{"formula": "Pt", "sg": "Fm-3m", "case": "(3 -1 1) face, unreconstructed, vicinal to (100)", "xc": "LDA on rescaled PBEsol geometries", "remark": "not checked against measurements", "work function [eV]": 5.9}
{"formula": "Pd-substituted Al(111) with 25% Pd in the first atomic layer", "xc": "DFT (PBEsol)", "remark": "the added element's arrangement is assumed", "work function [eV]": 4.1}